DFT results

At the r2SCAN on r2SCAN+rVV10 geometries level, a surface O atom (bonded to 4 Hf; 2.8 Å below the adsorbate-free surface's top heavy atom) beside reacted H2O (split into OH (on Hf) and H (on O)) on clean (001)-oriented monoclinic HfO$_2$ surface (θ = 0.95 nm⁻²) (remark: the surface is metastable, as it has a lower form; other products may be lower) shows a Bader atomic charge q(O) in the electronic ground state of -1.35 e and a QTAIM charge of O in the presence of the core hole, including the hole's charge of -0.82 e.
According to r2SCAN on r2SCAN+rVV10 geometries, a surface O atom (bonded to Ta, and to Al of the adsorbate; 1.2 Å below the adsorbate-free surface's top heavy atom) beside the adsorbed product of the step O-H* + AlMe3 → O-AlMe2* + CH4 on a-Ta$_2$O$_5$ functionalized with OH at 4.7 groups/nm² (θ = 0.79 nm⁻²) (remark: one small patch, and a learned potential made the glass; the surface is metastable, as it has a lower form; the product may have lower forms) has a Bader atomic charge q(O) in the electronic ground state of -1.27 e and a QTAIM charge of O in the presence of the core hole, including the hole's charge of -0.76 e.
At the r2SCAN on r2SCAN+rVV10 geometries level, a surface O atom (bonded to H and Si, and to Ta of the adsorbate; 3.3 Å below the adsorbate-free surface's top heavy atom) beside intact adsorbed TaCl5 on trimethylsilylated α-cristobalite SiO$_2$(101) (2.4 OSiMe3/nm², 2.4 OH/nm²) (θ = 0.61 nm⁻²) (remark: one of several forms of this termination) shows a Bader atomic charge q(O) in the electronic ground state of -1.47 e and a QTAIM charge of O in the presence of the core hole, including the hole's charge of -1.04 e.
At the DFT-r2SCAN level, an O atom (bonded to 3 Hf at 2.00 to 2.12 Å; 3.4 Å into the monoclinic HfO2(001) from the electrode's outer plane) in a stack of monoclinic HfO2(001) between TaN(001) electrodes (remark: one small model of the interface; the stack has a lower, rebuilt form) shows a net atomic charge of O from Bader analysis of the ground state of -1.34 e and an electron gain Δn at the core-hole site (bands within ~1 eV of E$_F$) of 0.00.
At the r2SCAN on r2SCAN+rVV10 geometries level, an O atom (in CHOS; bonded to C) of reacted COS (turned into CHOS (with H from the slab, on Ru)) on Ru(0001) slab with H adatoms in threefold fcc sites at full monolayer coverage (θ = 0.99 nm⁻²) (remark: other products may be lower) shows a Bader atomic charge q(O) in the electronic ground state of -1.09 e.
According to DFT-r2SCAN, the V$_\text{O}$-V$_\text{O}$ associate in rutile GeO$_2$ (charge +2, atom: O with 3 Ge at 1.76 to 1.87 Å, 3.9 Å from the defect) (remark: the vacancy's electrons may be shared out unevenly) has a ground-state q$_{Bader}$(O) of -1.31 e and an O Bader charge variation ΔQ with respect to the perfect lattice of -0.02 e.
At the r2SCAN on r2SCAN+rVV10 geometries level, an O atom (in ClMoO2; bonded to Mo; one of 2 alike) of the adsorbed product of the step Si-H* + MoO2Cl2 → Si-MoO2Cl* + HCl on Si-face 4H-SiC(0001) with 1 ML of H in on-top sites (θ = 1.02 nm⁻²) (remark: the product may have lower forms) shows a Bader atomic charge q(O) in the electronic ground state of -0.77 e.
At the DFT-r2SCAN level, the Zr$_\text{In}$-O$_\text{i}$ associate in bixbyite In$_2$O$_3$ (+1 charge state, on the indium site with 6 oxygen neighbors between 2.13 and 2.23 Å) shows a q$_{Bader}$(O) for one atom 1.0 Å from the defect center of -0.68 e, a q$_{Bader}$(O) for one atom 1.5 Å from the defect center of -0.73 e, a q$_{Bader}$(O) for one atom 2.1 Å from the defect center of -1.31 e, a mean Bader charge on 2 O atoms at 2.3 Å from the defect centre of -1.31 e, a q$_{Bader}$(O) for one atom 2.9 Å from the defect center of -1.31 e and a q$_{Bader}$(In) for one atom 3.0 Å from the defect center of 1.94 e.
According to r2SCAN on r2SCAN+rVV10 geometries, a surface O atom (bonded to Zr, and to Hf of the adsorbate; accepting an H bond from O; 0.3 Å above the adsorbate-free surface's top heavy atom) beside the adsorbed product of the step O-Hf(C5H5)(NMe2)2* + H2O → O-Hf(C5H5)(NMe2)(OH)* + HNMe2 (earlier: HfCp(NMe2)3 binds at O-H and loses NMe2 as HNMe2) on monoclinic ZrO$_2$($\bar{1}$11) hydroxylated to 4.5 bridged OH groups/nm² (θ = 0.75 nm⁻²) (remark: the product may have lower forms) has a Bader atomic charge q(O) in the electronic ground state of -1.24 e and a QTAIM charge of O in the presence of the core hole, including the hole's charge of -0.76 e.
At the DFT-r2SCAN level, C on O's site next to F on O's site in beta-Ga2O3 (space group C2/m) (charge -1, on the O site with 4 Ga at 1.87 to 2.07 Å and the O site with 3 Ga at 1.84 to 1.94 Å) shows a mean Bader charge on 2 O atoms at 3.7 Å from the defect centre of -1.29 e, a mean Bader charge on 2 O atoms at 3.8 Å from the defect centre of -1.30 e, a mean Bader charge on 2 O atoms at 3.9 Å from the defect centre of -1.31 e and a q$_{Bader}$(O) for one atom 4.3 Å from the defect center of -1.31 e.
According to DFT-r2SCAN, Si on La's site next to a vacancy of La in hexagonal La2O3 (space group P-3m1) (charge -2, atom: O with 1 Si at 1.64 Å and 3 La at 2.55 to 3.21 Å, 1.6 Å from the defect) has a ground-state q$_{Bader}$(O) of -1.56 e and an O Bader charge variation ΔQ with respect to the perfect lattice of -0.20 e.
At the DFT-r2SCAN level, the C$_\text{Al}$-Si$_\text{Al}$ associate in sapphire (Al$_2$O$_3$) (charge state +2) shows a mean Bader charge on 3 O atoms at 4.2 Å from the defect centre of -1.67 e.